Calculated properties

Task: estimate the r²SCAN result for a freestanding (100) thin film (t = 0.67 nm) of NbP (niobium phosphide) in #109 (slab of 4 atomic layers, ordered H adlayer (2.6 atoms/nm²) on the top surface) (remark: this method missed its lab check on elements' work functions).
Answer: WF (avg. of top and bottom faces) 4.65 eV

Task: estimate the PBEsol ΔSCF on r²SCAN+rVV10 geometries result for an N atom (in C2H6N; bonded to 2 C, and to Ti of the surface) of reacted ZrCp(NMe2)3 (split into C9H17N2Zr (on Si and Ti) and C2H6N (on Ti)) on bare C54-TiSi2(001) (coverage 0.64 per nm²) (remark: not checked against measurements; the thin slab distorts; the surface is metastable, as it has a lower form; other products may be lower).
Answer: core-level N 1s binding-energy shift (relative to N bonded to 2 C and Zr in gaseous ZrCp(NMe2)3, a mean over 3 such atoms, after adding the adsorbate-free surface's work function) -1.12 eV

Task: estimate the rev-vdW-DF2 result for the band of the torsion of OH bonded to Hf (the higher in wavenumber of 2 such; one mode per cell) at the reacting site before the step O-HfCl(OH)2* + H2O → O-Hf(OH)3* + HCl (earlier: HfCl4 binds at O-H and loses Cl as HCl, then H2O replaces the grafted group's Cl with OH, releasing HCl (twice)) on Q³ α-cristobalite SiO2(101) surface (4.9 SiOH nm⁻²) (A_cell = 1.6 nm²) (remark: such values missed their lab check in r2SCAN+rVV10; less sure, as it couples to atoms that were held).
Answer: harmonic vibrational frequency 428 cm⁻¹

Q: What does HSE06 give for Zr on In's site next to interstitial F in bixbyite In2O3 in Ia-3 (charge +1, spin 1/2, on the In site with 6 O at a mean 2.19 Å, about C1 symmetry, nucleus: In with 6 O at 2.11 to 2.33 Å, 2.33 Å from the atom with the most spin) (remark: a lower, rearranged state exists)?
A: The ¹¹⁵In nuclear quadrupole coupling constant is 141 MHz, the η_EFG is 0.87, the N↑ − N↓ in the atom's Voronoi cell is -0.003 electrons, the PAW-sphere s spin population of the atom is -0.002 electrons and the PAW-sphere p spin population of the atom is -0.003 electrons.

Q: What does HSE06 give for vanadium incorporated on the Mg sublattice in MgO (magnesia) in #225 (spin magnetic moments of 0 and 1 μB in charge states +3 and +2, respectively) (remark: such values missed their lab check)?
A: The structural relaxation energy of the q = +3 state from the atomic positions of the q = +2 state is 1.10 eV, the Huang–Rhys factor on the q = +3 potential energy surface, starting from the q = +2 structure is 14, the effective phonon energy ħΩ in charge state +3, along the +3/+2 configuration coordinate is 71 meV, the structural relaxation energy of the q = +2 state from the atomic positions of the q = +3 state is 1.13 eV, the Huang–Rhys factor on the q = +2 potential energy surface, starting from the q = +3 structure is 15 and the effective phonon energy ħΩ in charge state +2, along the +3/+2 configuration coordinate is 69 meV.

Task: estimate the LDA result for wurtzite GaN with 25% Mg and 8.33% Mo on the cation sublattice (no applied stress, one quasirandom Ga32Mg12Mo4N48 supercell, lowest-energy route found for polarity inversion of 48 f.u., path unconstrained) (remark: not checked against measurements).
Answer: energy barrier to polarisation reversal, ΔEb 89.9 meV per formula unit

Task: estimate the ωB97M-V/SMD//B3LYP-D4 result for TS1 for Cd–Te cleavage by HCl in the CdTe cluster model Cd(OH)(H2O)2-TeH in aqueous solution (3 further explicit waters, etchant at 1 mol/L, its parts already together, a path on which the metal first binds the new group; at this point: Cd-Cl forms).
Answer: WBI(Cd–Te_leaving) 0.42, IAO partial charge of the central Cd 1.43 e, IAO charge q(Te) of the leaving atom -0.64 e and Wiberg index for the partially formed Cd-Cl bond 0.07

Q: What does RPBE//rev-vdW-DF2 give for the reaction Ir(cod)(Cp)* → Ir(Cp)* + cod* on Ir(111) precovered with 7.4 O per nm² (1.61 nm² cell, cod: 1,5-cyclooctadiene) (remark: DFT didn't follow the whole path; the reactant is unbound in this method, so this means little)?
A: The activation barrier relative to the adsorbed reactant is 1.31 eV.

Q: What does PBEsol give for an interstitial Mn atom in rhombohedral lanthanum aluminum oxide in #167 (in the lowest-energy configuration along its migration path) (remark: rough, as the host's stress is far from linear; a rival form or path lies close; the supercell may bias an open shell's anisotropy; not checked against measurements)?
A: The lowest eigenvalue of the elastic dipole tensor in charge state 0 (positive for lattice expansion) is 8.9 eV, the intermediate principal elastic dipole component, charge 0 (sign convention: positive = expansive) is 15.6 eV and the largest eigenvalue of the defect force-dipole tensor at charge 0 (positive when the defect expands the lattice) is 22.1 eV.

Q: What does r²SCAN give for the recoil ejection of S from the surface of clean Cu(110) + 8.4 S/nm² (S knocked outward at 0° to the surface normal, no atom higher, 4 S-Cu bonds to the substrate, 0.72 nm² supercell at 0 K) (remark: this method missed its lab check on differences between elements' cohesive energies)?
A: The vertical dissociation energy for removing a neutral sulfur atom at fixed geometry is 4.87 eV.

Task: estimate the r²SCAN-D4//ωB97X-D3(BJ) result for the gas-phase dissociative electron attachment e⁻ + SeH(NEt2) → Se(NEt2)⁻ + H (remark: not checked against measurements).
Answer: minimum energy thermochemically required for the reaction at 0 K 1.20 eV

Q: What does ωB97X-D3(BJ) give for the homogeneous gas-phase protolytic reaction between RhCl3 and CH3SH producing Rh(CH3S)Cl2 and HCl (remark: a ground state's spin is unsure)?
A: The ΔS‡(298 K, 1 bar) from separated reactants on the triplet surface is -157.4 J/(mol K) and the change in zero-point energy on going from the free reactants to the triplet transition state is -3.0 kJ/mol.

Q: What does transition-state theory on rev-vdW-DF2//r²SCAN+rVV10 give for the reaction N-H* + Mn(iPr-amd)2 → N-Mn(iPr-amd)* + HiPr-amd (first ligand exchange; iPr-amd = N,N'-diisopropylacetamidinato) on (0001) surface of β-Si3N4 covered by 6.0 NH2 and 6.0 NH per nm² (lateral cell area of 1.50 nm²) (remark: r2SCAN+rVV10 missed its lab check on barriers; a higher saddle may lie on the way; the products lie above the transition state)?
A: The lg(k/s⁻¹), adsorbed state → TS, at 100 °C is 7.9, the lg(k/s⁻¹), adsorbed state → TS, at 200 °C is 8.9, the lg(k/s⁻¹), adsorbed state → TS, at 300 °C is 9.6 and the lg(k/s⁻¹), adsorbed state → TS, at 400 °C is 10.1.

Task: estimate the RPBE-D3//r²SCAN+rVV10 result for NF3 on clean In0.5Ga0.5As(110) (molecular adsorption, coverage 0.69 nm⁻²) (remark: the same calculation in r2SCAN+rVV10 missed its lab check; the alloy is an ordered stand-in; at best metastable, as a reacted form is lower in r2SCAN+rVV10).
Answer: ΔE_ads (negative means binding) -0.07 eV

Q: What does HSE06 on r²SCAN geometries give for an O vacancy holding one H (charge 0; as H on metal; the missing O was bonded to 3 Ga; nearest metals Ga at 2.2 Å, Ga at 2.3 Å, Ga at 2.4 Å, Ga at 2.7 Å and Zn at 3.0 Å) in amorphous gallium zinc oxide with an atomic Ga:Zn ratio of 2:1 (remark: not checked against measurements; a learned potential made the glass; this form is never the stable one in HSE06)?
A: The rms width of the whole ESR spectrum from In, Ga and H hyperfine coupling is 122.3 mT, the RMS field spread σB of the whole In, Ga and H EPR hyperfine pattern about its center of gravity (largest single-nucleus contribution excluded) is 1.0 mT and the spin delocalization (participation ratio, fraction of the ~170-atom cell) is 0.027.

Q: What does binary-encounter-Bethe (BEB) theory on G0W0 levels//ωB97X-D3(BJ) give for gaseous GeH2(NMe3) (name: dihydrido(trimethylamine)germanium) (remark: not checked against measurements)?
A: The Maxwellian-averaged ionization rate coefficient at an electron temperature of 2 eV is 1.2e-15 m³/s, the Maxwellian-averaged ionization rate coefficient at an electron temperature of 3 eV is 6.4e-15 m³/s, the Maxwellian-averaged ionization rate coefficient at an electron temperature of 5 eV is 3.1e-14 m³/s and the Maxwellian-averaged ionization rate coefficient at an electron temperature of 10 eV is 1.4e-13 m³/s.

Task: estimate the DD-PBE0 on HSE06 geometries result for O on C's site next to Si on C's site in 4H-SiC in P63mc (4H polytype, charge +1, spin 1/2, on the hexagonal site of C and the quasi-cubic site of C, about Cs symmetry, nucleus: Si with 4 Si at 2.15 to 2.20 Å, part of the defect, 3.12 Å from the atom with the most spin) (remark: this charge is never the stable one; the isotropic part lacks core polarization).
Answer: isotropic hyperfine interaction with the ²⁹Si nucleus 3.66 MHz and ²⁹Si dipolar hyperfine coupling T (A∥ = a_iso + 2T) -0.55 MHz

Q: What does r²SCAN give for an O atom (bonded to 1 In and 2 Ga; 3.28 Å from the defect) at an O vacancy with one H 3.3 Å away (charge -1; as H on metal; the missing O was bonded to 1 In and 2 Ga; the metals nearest to the vacant site are In at 1.5 Å, Ga at 1.7 Å, Ga at 2.7 Å, Ga at 3.5 Å and In at 3.7 Å) in amorphous indium gallium oxide with an atomic In:Ga ratio of 1:1 (remark: such values missed their lab check; a learned potential made the glass; metals trap two of the electrons, and in HSE06 such forms are almost never as stable as charge +1)?
A: The ¹⁷O C_Q is 5.15 MHz and the quadrupolar asymmetry is 0.73.

Q: What does RPBE on r²SCAN+rVV10 geometries give for a ferroelectric Pca2_1 Hf0.5Zr0.5O2(001) film sandwiched between O-terminated RuO2(100) electrodes under short-circuit conditions (8 cation planes thick, ordered alloy, rutile RuO2 strained to fit the film, abrupt single-domain model, polarization counted from cubic fluorite, with 1/2 N added for each outermost cation at its top interface, polarized toward the top interface) (remark: the same calculation in HSE06 missed its lab check; sensitive to spin)?
A: The electron Schottky barrier height with polarization pointing away from the interface is 3.32 eV, the φBn at the interface where P points from the film into the electrode is 3.03 eV, the p-type SBH (polarization away from the interface) is 0.89 eV and the p-type Schottky barrier with polarisation pointing towards the interface is 1.18 eV.

Task: estimate the transition-state theory with Eckart tunneling on PBE0-D3(BJ)//ωB97X-D3(BJ) result for the gas-phase reaction Ru(cyclo[CHCHCHCHN])(EtCp) + SiF(OSiH3)3 → Ru(cyclo[CHCHCHCHN])F + Si(OSiH3)3(cyclo[C(CH2CH3)CHCHCHCH]) (second reactant: a molecular model of a fluoride; surface modeled: silica) (remark: not checked against measurements; in ωB97M-V at 300 °C it's limited by the products' separation, so only an upper bound).
Answer: common logarithm of the high-pressure limiting rate coefficient in cm³ molecule⁻¹ s⁻¹ at 100 °C -63.3, common logarithm of the high-pressure limiting rate coefficient in cm³ molecule⁻¹ s⁻¹ at 200 °C -51.7, common logarithm of the high-pressure limiting rate coefficient in cm³ molecule⁻¹ s⁻¹ at 300 °C -44.3 and common logarithm of the high-pressure limiting rate coefficient in cm³ molecule⁻¹ s⁻¹ at 400 °C -39.5

Task: estimate the r²SCAN result for O at an interstitial site in amorphous In-Ga-Zn oxide (In:Ga:Zn = 1:1:2 at. ratio) (at a site where it rests at charge 0 as a peroxide ion, with O bonded to In at 2.17 Å, Zn at 2.25 Å, In at 2.31 Å, and O bonded to Zn at 1.95 Å, In at 2.12 Å) (remark: a learned potential made the glass; not checked against measurements, and a related check on crystals missed; a single hole may be bound too weakly; one site in one model).
Answer: (0/−) thermodynamic transition level below the conduction band edge 1.16 eV, (−/2−) thermodynamic transition level below the conduction band edge 0.84 eV, (0/−) thermodynamic transition level above the valence band edge 0.19 eV and (−/2−) thermodynamic transition level above the valence band edge 0.52 eV

Q: What does r²SCAN ΔSCF on r²SCAN+rVV10 geometries give for an I atom (bonded to Si of the surface) of reacted TiI4 (split into I2Ti (on Ni and Si), I (on Si) and I (on Ni)) on bare, unpassivated NiSi(010) (space group No. 62, Pnma setting, b shortest) (adsorption density 0.89 nm⁻²) (remark: not checked against measurements; the thin slab distorts; the surface is metastable, as it has a lower form; other products may be lower)?
A: The core-level I 3d5/2 binding-energy shift (relative to I bonded to Ti in gaseous titanium tetraiodide, after adding the adsorbate-free surface's work function) is -2.22 eV, the initial-state part of the I 3d5/2 shift (relative to I bonded to Ti in gaseous titanium tetraiodide, after adding the adsorbate-free surface's work function) is -0.01 eV and the final-state (screening) part of the I 3d5/2 shift (relative to I bonded to Ti in gaseous titanium tetraiodide, after adding the adsorbate-free surface's work function) is -2.21 eV.

Task: estimate the r²SCAN on r²SCAN+rVV10 geometries result for a Hf atom (in Cl3Hf; bonded to 3 Cl, and to 3 Ta of the surface) of the adsorbed product of the step HfCl4 → HfCl3* + Cl* on uncovered (110) face of tantalum (adsorption density 0.81 nm⁻²) (remark: the product may have lower forms).
Answer: ground-state Bader charge of Hf 1.30 e, final-state Bader charge of Hf, including the core-hole charge 0.81 e and adsorbate Bader electron gain in the core-hole state (overstates charge transfer) 1.38

Task: estimate the r²SCAN result for the Ag-S pair (Ag_Zn–S_O) in wurtzite zinc(II) oxide (lowest formation energy configuration for each q) (remark: not checked against measurements).
Answer: minimum principal component of the elastic dipole tensor, charge state -1, Fermi level at the valence band maximum (positive for expansion) 13.8 eV, second-largest principal value of the elastic dipole tensor Pij at q = -1 with the Fermi level at the valence band edge (positive sign for expansion) 15.1 eV and most positive principal value of the elastic dipole tensor for charge state -1, Fermi level pinned at the VBM (positive for an expansive defect) 15.7 eV